First-principles data

[DFT (PBEsol)] HfO2 in the polar orthorhombic Pca2_1 structure with Gd replacing 6.25% and Ce replacing 3.12% of the cations, charge-balanced by vacancies on 1.56% of the O sites, stress-free, one quasi-random Hf29Gd2CeO63 cell, single domain, axis 1 the long one and 3 along the polarization as counted from fluorite (remark: not checked against measurements): elastic tensor component C11 = 361 GPa, elastic tensor component C22 = 374 GPa, elastic tensor component C33 = 372 GPa, elastic tensor component C23 = 127 GPa, elastic tensor component C13 = 120 GPa, elastic tensor component C12 = 146 GPa
[PBEsol ΔSCF on r²SCAN+rVV10 geometries] F/a-Al2O3 at 7.2 F atoms nm⁻², surface Al atom (bonded to F and 4 O; 2.0 Å below the surface's top heavy atom) (remark: its lab check passed, but had no case like this; one small patch, and a learned potential made the glass; the surface is metastable, as it has a lower form): Al 2p3/2 binding energy shift relative to the substrate peak = 0.87 eV
[PBEsol ΔSCF on r²SCAN+rVV10 geometries] (101) surface of α-cristobalite SiO2 with a single-silanol density of 4.9 nm⁻², O atom (in Cl2MoO; bonded to Mo) of the adsorbed product of the step O-MoOCl3* + H → O-MoOCl2* + HCl (earlier: MoOCl4 binds at O-H and loses Cl as HCl), coverage 0.61 per nm² (remark: not checked against measurements; the product may have lower forms): O 1s XPS chemical shift referenced to the O atom bonded to Mo in the free MoOCl4 molecule = -1.72 eV
[r²SCAN with HSE06 band edges] hafnium silicate (HfSiO4) in No. 141, interstitial Cl (remark: a lower state may be missing; a charge may not be stable): zero-phonon transition energy for electron capture by the q = 0 defect = 4.58 eV, lattice relaxation energy for electron capture by the 0 charge state = 1.82 eV, mean phonon energy E_ph for capture of an electron by the 0 charge state = 64 meV, lower bound to the Huang-Rhys S factor for electron capture at a centre in charge state 0 = 28.7, classical nonradiative multiphonon (NMP) barrier for electron capture in charge state 0 = 1.04 eV, free-to-bound emission linewidth at 300 K (electron capture in charge state 0) = 0.87 eV
[LAK on r²SCAN geometries] indium gallium oxide (amorphous, 1 In per 5 Ga), O atom (bonded to 4 Ga at 1.89 to 2.10 Å), defect-free, quenched sample 1 (remark: such values missed their lab check; a learned potential made the glass): ¹⁷O quadrupole coupling constant (C_Q) = -3.07 MHz
[HISS + transition-state theory with r²SCAN prefactors] V_O in amorphous In-Zn-O (In:Zn = 1:1 at. ratio) (remark: a learned potential made the glass; not checked against measurements): standard deviation over samples of E_a for defect diffusion, charge state +2, T from 100 to 400 °C = 0.17 eV
[transition-state theory on optB88-vdW//r²SCAN+rVV10] amorphous Si3N4 film surface with NH2 and NH site densities of 4.3 and 4.3 nm⁻², respectively, reaction [C6H5S]* + Ru(tmm)(CO)3 → [C6H5S]Ru(tmm)(CO)2* + CO (Ru(tmm)(CO)3 = tricarbonyl(trimethylenemethane)ruthenium) at a full inhibitor layer of benzenethiol (bound by PhSH + NH2* → C6H5S* + NH3; 3.4 per nm²), 1.16 nm² cell, gas at 10 Pa (remark: not checked against measurements; a higher saddle may lie on the way; an unconfirmed saddle; its edge-sharing tetrahedra may be unusually reactive; one patch of a glass that a learned potential made; the slab has a lower form; with estimated vibrations): log10 of the rate constant from the adsorbed state in s⁻¹ at 250 °C = -15.4
[ωB97M-V//ωB97X-D3(BJ)] gas-phase abstraction Cu(iPr-amd) + Cl → Cu(CH3CH(CH3)NC(CH3)NC(CH3)CH3) + HCl, iPr-amd: N,N'-diisopropylacetamidinate (remark: this method missed its lab check on activation energies; the saddle lies below the separated products): activation enthalpy at 298 K relative to the separated reactants on the doublet surface = -129.7 kJ mol⁻¹
[optB88-vdW//rev-vdW-DF2] layer of Cl adatoms on the (110) surface of RuAl with mixed Al-Ru termination, 1.01 nm² cell (remark: not checked against measurements; at best metastable in rev-vdW-DF2; a forced packing, past saturation; lies above a mixture of thinner and denser layers in rev-vdW-DF2): mean reaction energy per adsorbate for forming the adlayer from Cl2(g), at 12.8 nm⁻² = -1.40 eV
[r²SCAN+rVV10] Ga/F co-doped Hf0.5Zr0.5O2 (antipolar o-phase, Pbca, 6.25% Ga on cation sites, 3.12% F on anion sites), stress-free, one quasi-random Hf15Zr15Ga2O62F2 cell: CN_eff(O) = 3.4, mean bond length of oxygen atoms = 2.129 angstrom, CN_eff(F) = 2.5, mean bond length of fluorine atoms = 2.185 angstrom
[r²SCAN+rVV10] uncovered (0001) face of ruthenium, C atom (in C8H10ORu; bonded to 2 H, C and Ru) of reacted RuCpEt(CO)2 (split into C8H10ORu (on Ru) and CO (on Ru)), coverage 0.99 per nm² (remark: other products may be lower): smallest bonded C–H distance = 1.09 angstrom, C-H bond length (max) = 1.13 angstrom, carbon–carbon bond length = 1.52 angstrom, d_C-Ru = 2.18 angstrom, vertical offset Δz from the highest non-H atom of the pre-adsorption surface = 2.7 angstrom
[r2SCAN meta-GGA] a-InGaZnO4, O atom (bonded to 2 In and 2 Zn; 2.95 Å from the defect) at interstitial H (charge +1; as a hydroxyl; nearest metals Ga at 2.4 Å, Zn at 2.5 Å, Zn at 2.7 Å, Zn at 2.8 Å and Ga at 3.0 Å) (remark: not checked against measurements; a learned potential made the glass; without the cell's charged background, about 0.2 eV higher per unit of positive charge; with the core hole its sign may differ): initial-state contribution to the O 1s binding energy shift from the average over O atoms in the defect-free film = -0.26 eV, initial-state O 1s core-level binding energy shift relative to the same atom in the defect-free structure = 0.02 eV
[ωB97M-V/C-PCM//B3LYP-D4] HF2⁻ attack on a Ge(SiH3)(OH)2-SiH3 cluster representing SiGe with Ge–Si bond rupture in aqueous medium, no further explicit waters, etchant at 1 mol/L, associative path (remark: this method missed its lab check; with so few waters the separated reactants lie too high, so the etchant seems too reactive): ΔG(separated reactants → product complex) at 25 °C = -44.8 kJ mol⁻¹
[r²SCAN+rVV10] anatase TiO2 with 2 Ga for Ti and 1 O vacancy in 12 formula units, lowest arrangement found, stress-free, space group C2/m (remark: not checked against measurements): shortest unit-cell edge = 3.688 angstrom, second-longest unit-cell edge = 3.805 angstrom, length of the longest cell axis = 9.810 angstrom, V/Z = 34.40 Å3, largest displacement magnitude u_max from ideal positions = 1.21 angstrom
[DFT (PBEsol)] clean Si(001)-2×1, band of the bend of SiH bonded to C and two Si (mixed with the C-Si stretch of SiH3 bonded to C; skeletal bend at C bonded to four Si; the higher in wavenumber of 2 such; one mode per cell) at the reacting site after the step SiH4(g) → SiH3* + H* (at the two atoms of one dimer (bare Si and bare C)), 2.4 nm² cell (remark: the product may have lower forms): harmonic vibrational frequency = 783 cm-1
[scalar-relativistic MP2] isolated neutral Sb–La diatomic system, lowest electronic state found, relative to the separate atoms (remark: not checked against measurements; less sure, as one determinant describes the pair poorly): interatomic potential energy U(r) at r = 0.9 Å = 498.2 eV
[rev-vdW-DF2] SiCl3F adsorbed on Si-terminated IrSi(011) (axes b < a < c): ΔZPE_ads = 0.02 eV, Bader charge on the adsorbate (net) = -0.04 e, ΔΦ (after minus before adsorption) at one adsorbate per 1.57 nm² = 0.03 eV, maximum harmonic vibrational wavenumber of the adsorbate = 896 cm-1
[r2SCAN meta-GGA] indium phosphide (InP) in No. 216, In_P at the P core of the perfect 60° dislocation, Burgers vector 1/2⟨110⟩, line along ⟨110⟩, glide plane (111), core structure: glide set, with a 5/7 ring and a single period, one defect per 16.7 Å of line: distance between In and its closest neighboring atom at the core, charge +2 = 2.46 angstrom, q_Löwdin(In) at the dislocation core, defect charge q = +2 = 0.24 e, distance r from the core center, most stable site, charge state +2 = 1.0 angstrom, excess Voronoi cell volume in the defect-free core at its preferred segregation site (charge state +2) = 1.0 %
[ωB97X-D3(BJ)] gaseous LaCl2I⁺, doublet, cation of: dichloroiodolanthanum: harmonic wavenumber of normal mode 1 of 6 in order of increasing frequency = 38 cm-1, harmonic wavenumber of normal mode 2 of 6 in order of increasing frequency = 68 cm-1, harmonic wavenumber of normal mode 3 of 6 in order of increasing frequency = 124 cm-1, harmonic wavenumber of normal mode 4 of 6 in order of increasing frequency = 162 cm-1, harmonic wavenumber of normal mode 5 of 6 in order of increasing frequency = 336 cm-1, harmonic wavenumber of normal mode 6 of 6 in order of increasing frequency = 387 cm-1
[optB88-vdW//rev-vdW-DF2] cyclo[CCCH(O)CHCHCH] surface species on molybdenum (321) (remark: the same calculation in rev-vdW-DF2 missed its lab check): formation energy E_f with respect to gaseous H2O, CH4 and H2 = 4.34 eV
[r²SCAN-D4//PBE0-D3(BJ)] gas-phase reaction AlH2I → AlI + H2 (remark: the same calculation in ωB97M-V missed its lab check on main-group barriers; the program warned about an electronic state): activation enthalpy of an individual reaction step at 298 K = 276.5 kJ mol⁻¹
[optB88-vdW//r²SCAN+rVV10] bare W(110), reaction [C8H19O3P]* + Mo(CO)6 → [C8H19O3P]Mo(CO)5* + CO at a full inhibitor layer of octylphosphonic acid (bound by OctPO3H2 → PC8H18O3* + ½ H2; 5.4 per nm²), 1.48 nm² cell (remark: not checked against measurements; from a constrained structure, not a true saddle): transition-state energy referenced to the reactants at infinite separation = 6.34 eV, activation barrier from the adsorbed state = 7.06 eV
[ωB97M(2)//PBE0-D3(BJ)] gas-phase reaction Ni(acnac)2 → Ni(acnac) + acnac, acnac: 4-methylamino-3-penten-2-onato (remark: not checked against measurements; a ground state's spin is unsure): bond dissociation energy at 298 K (as an enthalpy) = 332.3 kJ mol⁻¹
[r2SCAN meta-GGA] diffusion of the Ti vacancy along the (101) twin boundary in C54 TiSi2, with a the shortest axis and c the longest (remark: not checked against measurements): energy barrier to migration along [010] = 4.48 eV, energy barrier to migration along [-101] = 3.24 eV, migration barrier along the easiest direction, referenced to bulk = -0.60 eV, migration barrier in the easiest direction minus the bulk's, plus the segregation energy = -1.22 eV